Simulation summary

At the r2SCAN level, an O atom (bonded to 3 Ga; 3.65 Å from the defect) at interstitial H (charge -1; as H on metal; nearest metals Zn at 1.7 Å, Zn at 1.7 Å, Zn at 3.2 Å, Ga at 3.3 Å and Ga at 3.3 Å) in amorphous Ga-Zn-O with Ga:Zn = 1:1 (remark: such values missed their lab check; a learned potential made the glass; usually not the lowest form at this charge) shows a ¹⁷O quadrupole coupling C_Q (eQV_zz/h) of 5.41 MHz and an EFG tensor asymmetry of 0.33.
At the r2SCAN level, an O atom (bonded to 1 In and 2 Ga; 3.05 Å from the defect) at an O vacancy (charge 0; the missing O was bonded to 3 Ga; nearest metals Ga at 1.6 Å, Ga at 2.0 Å, Ga at 2.1 Å, In at 3.3 Å and Ga at 3.4 Å) in amorphous In-Ga-O with In:Ga = 1:2 (remark: such values missed their lab check; a learned potential made the glass; includes a lasting rearrangement of the glass) shows a ¹⁷O quadrupole coupling C_Q (eQV_zz/h) of 5.38 MHz and an EFG tensor asymmetry of 0.28.
According to HSE06 on r2SCAN geometries, an O atom (bonded to 4 Zn at 1.92 to 2.12 Å) in amorphous Ga-Zn-O with Ga:Zn = 1:5 (defect-free, quenched sample 4) (remark: such values missed their lab check; a learned potential made the glass) has a ¹⁷O quadrupole coupling C_Q (eQV_zz/h) of 1.55 MHz.
According to HSE06 on r2SCAN geometries, an O atom (bonded to 2 Ga and 1 Zn; 2.76 Å from the defect) at an O vacancy holding one H (charge +1; as H on metal; the missing O was bonded to 2 Ga and 1 Zn; nearest metals Ga at 1.7 Å, Zn at 2.0 Å, Ga at 2.5 Å, Ga at 2.8 Å and Ga at 3.2 Å) in amorphous Ga-Zn-O with Ga:Zn = 5:1 (remark: such values missed their lab check; a learned potential made the glass) has a ¹⁷O quadrupole coupling C_Q (eQV_zz/h) of 6.91 MHz.
At the r2SCAN level, an O atom (bonded to 2 In and 2 Ga at 1.83 to 2.30 Å) in amorphous multicomponent oxide with In, Ga and Zn cations in a mole ratio of 2:3:1 (defect-free, quenched sample 6) (remark: such values missed their lab check; a learned potential made the glass; the sign means little, as η is near 1) shows a ¹⁷O quadrupole coupling C_Q (eQV_zz/h) of -3.53 MHz and an EFG tensor asymmetry of 0.90.
According to HSE06 on r2SCAN geometries, an O atom (bonded to 3 In and 1 Zn at 2.07 to 2.16 Å) in amorphous In-Zn oxide (In:Zn = 2:1) (defect-free, quenched sample 5) (remark: such values missed their lab check; a learned potential made the glass) has a ¹⁷O quadrupole coupling C_Q (eQV_zz/h) of -2.26 MHz.
At the r2SCAN level, an O atom (bonded to 2 In, 1 Ga and 1 Zn at 1.87 to 2.18 Å) in amorphous multicomponent oxide with In, Ga and Zn cations in a mole ratio of 10:1:1 (defect-free, quenched sample 5) (remark: such values missed their lab check; a learned potential made the glass) shows a ¹⁷O quadrupole coupling C_Q (eQV_zz/h) of 3.13 MHz and an EFG tensor asymmetry of 0.34.
At the LAK on r2SCAN geometries level, an O atom (bonded to 1 Ga and 3 Zn; 3.55 Å from the defect) at an O vacancy holding one H (charge -1; as H on metal; the missing O was bonded to 1 Ga and 2 Zn; nearest metals Zn at 1.6 Å, Ga at 1.7 Å, Zn at 2.1 Å, Zn at 3.2 Å and Ga at 3.3 Å) in amorphous multicomponent oxide with In, Ga and Zn cations in a mole ratio of 1:1:2 (remark: such values missed their lab check; a learned potential made the glass; it may ionize in a larger cell; metals trap two of the electrons, and in HSE06 such forms are almost never as stable as charge +1) shows a ¹⁷O quadrupole coupling C_Q (eQV_zz/h) of 1.85 MHz.
According to r2SCAN, an O atom (bonded to 3 Ga; 2.88 Å from the defect) at interstitial H (charge +1; as a hydroxyl; nearest metals Ga at 2.4 Å, Ga at 2.4 Å, Ga at 2.8 Å, Zn at 2.9 Å and Ga at 3.0 Å) in amorphous multicomponent oxide with In, Ga and Zn cations in a mole ratio of 1:4:1 (remark: such values missed their lab check; a learned potential made the glass) has a ¹⁷O quadrupole coupling C_Q (eQV_zz/h) of 5.80 MHz and an EFG tensor asymmetry of 0.39.
At the r2SCAN level, an O atom (bonded to 3 In; 2.92 Å from the defect) at an O vacancy with one H 2.6 Å away (charge -1; as H on metal; the missing O was bonded to 2 In and 1 Ga; the metals nearest to the vacant site are In at 1.4 Å, In at 1.9 Å, Ga at 2.2 Å, In at 3.4 Å and In at 3.4 Å) in amorphous In-Ga-O with In:Ga = 2:1 (remark: such values missed their lab check; a learned potential made the glass; metals trap two of the electrons, and in HSE06 such forms are almost never as stable as charge +1) shows a ¹⁷O quadrupole coupling C_Q (eQV_zz/h) of 2.93 MHz and an EFG tensor asymmetry of 0.42.
According to HSE06 on r2SCAN geometries, an O atom (bonded to 4 Zn; 2.59 Å from the defect) at interstitial H (charge -1; as H on metal; nearest metals Zn at 1.8 Å, Ga at 1.8 Å, Zn at 2.2 Å, Zn at 2.5 Å and Zn at 2.7 Å) in amorphous multicomponent oxide with In, Ga and Zn cations in a mole ratio of 1:1:4 (remark: such values missed their lab check; a learned potential made the glass; usually not the lowest form at this charge) has a ¹⁷O quadrupole coupling C_Q (eQV_zz/h) of 1.67 MHz.
At the LAK on r2SCAN geometries level, an O atom (bonded to 2 In and 2 Ga; 3.97 Å from the defect) at an O vacancy holding one H (charge -1; as H on metal; the missing O was bonded to 2 In and 2 Zn; nearest metals In at 1.7 Å, Zn at 1.9 Å, In at 2.1 Å, Zn at 2.4 Å and Ga at 3.4 Å) in InGaZnO4 (amorphous, quench rate = 3 K/ps) (remark: such values missed their lab check; a learned potential made the glass; it may ionize in a larger cell; metals trap two of the electrons, and in HSE06 such forms are almost never as stable as charge +1) shows a ¹⁷O quadrupole coupling C_Q (eQV_zz/h) of -2.42 MHz.
According to HSE06 on r2SCAN geometries, an O atom (bonded to 2 Ga and 1 Zn at 1.83 to 1.93 Å) in amorphous In-Ga-Zn oxide (In:Ga:Zn = 1:3:2) (defect-free, quenched sample 6) (remark: such values missed their lab check; a learned potential made the glass) has a ¹⁷O quadrupole coupling C_Q (eQV_zz/h) of 5.57 MHz.
At the r2SCAN level, an O atom (bonded to 1 In and 2 Zn; 3.13 Å from the defect) at an O vacancy holding one H (charge -1; as H on metal; the missing O was bonded to 2 In, 1 Ga and 1 Zn; nearest metals In at 1.7 Å, Ga at 1.8 Å, Zn at 2.3 Å, In at 2.5 Å and Zn at 3.8 Å) in amorphous In-Ga-Zn oxide (In:Ga:Zn = 4:1:1) (remark: such values missed their lab check; a learned potential made the glass; metals trap two of the electrons, and in HSE06 such forms are almost never as stable as charge +1) shows a ¹⁷O quadrupole coupling C_Q (eQV_zz/h) of 5.11 MHz and an EFG tensor asymmetry of 0.33.
At the LAK on r2SCAN geometries level, an O atom (of a hydroxyl; neighbours Ga at 2.15 Å (which has 5 O), In at 2.16 Å (5 O), In at 2.35 Å (6 O); H at 0.979 Å; 0.98 Å from the defect) at interstitial H (charge +1; as a hydroxyl; nearest metals Ga at 2.5 Å, In at 2.6 Å, In at 2.9 Å, Ga at 3.1 Å and Ga at 3.2 Å) in amorphous In-Ga-O with In:Ga = 1:1 (remark: such values missed their lab check; a learned potential made the glass) shows a ¹⁷O quadrupole coupling C_Q (eQV_zz/h) of -6.20 MHz and an EFG tensor asymmetry of 0.71.
At the LAK on r2SCAN geometries level, an O atom (bonded to 3 Ga; 2.20 Å from the defect) at an O vacancy (charge 0; the missing O was bonded to 1 In and 2 Ga; nearest metals Ga at 1.5 Å, In at 1.8 Å, Ga at 2.3 Å, Ga at 3.2 Å and Ga at 3.4 Å) in amorphous In-Ga-O with In:Ga = 1:5 (remark: such values missed their lab check; a learned potential made the glass) shows a ¹⁷O quadrupole coupling C_Q (eQV_zz/h) of 4.73 MHz.
At the HSE06 on r2SCAN geometries level, an O atom (bonded to 2 In and 1 Ga; 3.30 Å from the defect) at an O vacancy (charge 0; the missing O was bonded to 2 In and 1 Ga; nearest metals In at 1.7 Å, In at 1.9 Å, Ga at 2.6 Å, Ga at 3.1 Å and Ga at 3.4 Å) in amorphous multicomponent oxide with In, Ga and Zn cations in a mole ratio of 3:2:1 (remark: such values missed their lab check; a learned potential made the glass) shows a ¹⁷O quadrupole coupling C_Q (eQV_zz/h) of 4.68 MHz.
According to r2SCAN, an O atom (bonded to 1 Ga and 3 Zn; 3.31 Å from the defect) at interstitial H (charge -1; as a hydroxyl; nearest metals Ga at 2.5 Å, Ga at 2.5 Å, Ga at 2.6 Å, Ga at 3.0 Å and Ga at 3.1 Å) in amorphous Ga-Zn-O with Ga:Zn = 2:1 (remark: such values missed their lab check; a learned potential made the glass; metals trap two of the electrons; includes a lasting rearrangement of the glass) has a ¹⁷O quadrupole coupling C_Q (eQV_zz/h) of 2.92 MHz and an EFG tensor asymmetry of 0.86.
According to r2SCAN, an O atom (bonded to 1 In, 1 Ga and 1 Zn; 2.95 Å from the defect) at an O vacancy holding one H (charge -1; as H on metal; the missing O was bonded to 2 In, 1 Ga and 1 Zn; nearest metals In at 2.0 Å, In at 2.2 Å, Zn at 2.5 Å, Ga at 3.0 Å and Zn at 3.1 Å) in amorphous multicomponent oxide with In, Ga and Zn cations in a mole ratio of 2:1:3 (remark: such values missed their lab check; a learned potential made the glass; metals trap two of the electrons, and in HSE06 such forms are almost never as stable as charge +1) has a ¹⁷O quadrupole coupling C_Q (eQV_zz/h) of 5.43 MHz and an EFG tensor asymmetry of 0.45.
According to LAK on r2SCAN geometries, an O atom (bonded to 2 Ga and 1 Zn; 2.81 Å from the defect) at interstitial H (charge +1; as a hydroxyl; nearest metals Ga at 2.4 Å, Zn at 2.4 Å, Zn at 2.5 Å, Zn at 2.9 Å and Zn at 3.0 Å) in amorphous Ga-Zn-O with Ga:Zn = 1:2 (remark: such values missed their lab check; a learned potential made the glass; includes a lasting rearrangement of the glass) has a ¹⁷O quadrupole coupling C_Q (eQV_zz/h) of 3.58 MHz.
According to LAK on r2SCAN geometries, an O atom (bonded to 5 Zn; 2.90 Å from the defect) at an O vacancy (charge 0; the missing O was bonded to 1 Ga and 3 Zn; nearest metals Zn at 1.5 Å, Ga at 1.6 Å, Zn at 2.0 Å, Zn at 2.7 Å and Zn at 3.5 Å) in amorphous In-Ga-Zn oxide (In:Ga:Zn = 1:3:6) (remark: such values missed their lab check; a learned potential made the glass) has a ¹⁷O quadrupole coupling C_Q (eQV_zz/h) of 3.66 MHz.
According to r2SCAN, an O atom (bonded to 1 In, 1 Ga and 2 Zn at 1.92 to 2.15 Å) in amorphous multicomponent oxide with In, Ga and Zn cations in a mole ratio of 5:1:6 (defect-free, quenched sample 6) (remark: such values missed their lab check; a learned potential made the glass) has a ¹⁷O quadrupole coupling C_Q (eQV_zz/h) of -2.14 MHz and an EFG tensor asymmetry of 0.80.
According to r2SCAN, an O atom (bonded to 2 Ga; 3.36 Å from the defect) at an O vacancy (charge +2; the missing O was bonded to 3 Ga; nearest metals Ga at 2.3 Å, Ga at 2.3 Å, Ga at 2.5 Å, Ga at 3.1 Å and Ga at 3.1 Å) in Ga2O3 in the amorphous phase (remark: such values missed their lab check; a learned potential made the glass) has a ¹⁷O quadrupole coupling C_Q (eQV_zz/h) of 5.94 MHz and an EFG tensor asymmetry of 0.61.
At the LAK on r2SCAN geometries level, an O atom (bonded to 4 In; 2.51 Å from the defect) at an O vacancy with one H 2.3 Å away (charge -1; as H on metal; the missing O was bonded to 3 In; the metals nearest to the vacant site are In at 1.3 Å, In at 2.0 Å, In at 2.5 Å, In at 3.7 Å and In at 3.8 Å) in amorphous In-Ga-O with In:Ga = 3:1 (remark: such values missed their lab check; a learned potential made the glass; the structure isn't a minimum in HSE06; it may ionize in a larger cell; metals trap two of the electrons, and in HSE06 such forms are almost never as stable as charge +1; the sign means little, as η is near 1) shows a ¹⁷O quadrupole coupling C_Q (eQV_zz/h) of 2.65 MHz.